DFT results

1. triclinic RhCo2NiAg2 [P1]: DFT (PBEsol) (remark: doubtful: the reference from which the result counts may be unsound) excess enthalpy over a mechanical mixture of Cm RhCo3Ag2 and Cm RhNi3Ag2 5.402 meV/atom